First-principles data

3C-SiC
functional: GFN1-xTB (tight binding)
mean electron mass: 0.43 m_e
experiment: electron mass 0.31 m_e (zincblende)

La2ScAlO6 [R-3]
functional: DFT (PBEsol)
remark: doubtful
mean electron mass: 2.36 m_e

Cd3HgS4 [P3m1], +1% uniaxial strain along [11-20]
functional: r2SCAN meta-GGA
mean electron mass: 0.11 m_e

Bi1 Mn1 Sb1 Te4, two-dimensional (2D) nanosheet, +1.2% in-plane biaxial strain
functional: DFT (PBE)
mean electron mass: 0.10 m_e

Hf2Sn2PtS10 [P3m1]
functional: DFT-LDA
mean electron mass: 0.46 m_e

Na2TiCl6 [Fm-3m]
functional: LAK
remark: doubtful
mean electron mass: 2.32 m_e

Hf2 O6 Sn1 [P$\bar{3}$m1]
functional: DFT (PBEsol)
mean electron mass: 0.58 m_e

Al2TeSe [P3m1]
functional: r2SCAN+D3(BJ)
mean electron mass: 0.65 m_e

K2Te [Fm-3m], +4.5% shear strain between [001] and [110]
functional: DFT-LDA
mean electron mass: 0.28 m_e

Cd1 Hg1 S6 Zr2 [R32], ε$_{biax}$ = -1.6% in the (0001) plane
functional: DFT-LDA
mean electron mass: 0.38 m_e

Cd3 Ga2 O8 Sn1 [Cm], ε$_{biax}$ = -1.2% in the (001) plane
functional: DFT-LDA
mean electron mass: 0.17 m_e

Co1 Na2 O4 Sn1 [C2/m], ε$_{biax}$ = -1% in the (001) plane
functional: r2SCAN+rVV10
mean electron mass: 0.59 m_e

Cl4 Cs1 K3 [R$\bar{3}$m], -2.4% strain along the [11$\bar{2}$0] axis, no transverse cell relaxation
functional: DFT (PBE)
mean electron mass: 0.45 m_e

KLaSn2O6 [P4/mmm]
functional: SCAN
mean electron mass: 0.23 m_e

As1 Li2 O6 Ta1 [R$\bar{3}$]
functional: PBE+U
mean electron mass: 0.67 m_e

Dion–Jacobson layered perovskite CsLaNb$_2$O$_7$, +2% strain along the [100] axis, no transverse cell relaxation
functional: r2SCAN meta-GGA
mean electron mass: 0.55 m_e

Al3 As2 P1 [P3m1]
functional: PBE+D3(BJ)
mean electron mass: 0.32 m_e

GaBP2 [I212121]
functional: DFT (PBE)
mean electron mass: 0.29 m_e

O4 Si1 Sn1 [P$\bar{3}$m1]
functional: DFT (PBEsol)
mean electron mass: 0.45 m_e

Bi1 Ge1 Sb1 Te4 [R3m], (0001) plane strained biaxially by -1.5%, remaining dimensions unchanged
functional: rev-vdW-DF2
remark: doubtful: the gap is so narrow that the bands may be inverted
mean electron mass: 0.11 m_e

Ca1 Cd1 S1 Se1 [Pmm2]
functional: DFT-LDA
mean electron mass: 0.22 m_e

Ga1 In3 S2 Te2 [P3m1]
functional: optB88-vdW
remark: doubtful: the gap is so narrow that the bands may be inverted
mean electron mass: 0.08 m_e

Pb2 S1 Se1 [P4/nmm]
functional: LDA (VWN)
remark: doubtful: the gap is so narrow that the bands may be inverted
mean electron mass: 0.12 m_e

Hf2 O9 Pb3 Sn1 [P4/mmm]
functional: r2SCAN meta-GGA
remark: doubtful
mean electron mass: 0.30 m_e

Al2 N1 P1 [P$\bar{6}$m2]
functional: PBE+D4
mean electron mass: 0.14 m_e

Al1 Ga2 P3 [I$\bar{4}$m2], ε$_{biax}$ = +2% in the (001) plane
functional: DFT (PBEsol)
mean electron mass: 0.34 m_e

Ge1 N8 Si5 [Cc]
functional: GFN1-xTB (tight binding)
mean electron mass: 1.13 m_e

Hf3 N2 O3 [Cmcm], -2.25% strain along the [100] axis, no transverse cell relaxation
functional: vdW-DF-cx
mean electron mass: 0.82 m_e

Na4 O4 Pb1 [P$\bar{1}$], in the unit cell of Na$_4$SnO$_4$
functional: DFT (PBEsol)
mean electron mass: 0.37 m_e

Al2 Nb1 O8 Ta1 [Cm]
functional: PW91
mean electron mass: 1.42 m_e

O7 Sc2 Ti2 [C2/m], under uniaxial strain of +1.5% in the [100] direction
functional: DFT (PBEsol)
mean electron mass: 2.74 m_e

As4 Cu6 Hg3 S12 [R3], under uniaxial strain of +1% in the [0001] direction
functional: DFT (PBE)
remark: doubtful: the gap is so narrow that the bands may be inverted
mean electron mass: 0.08 m_e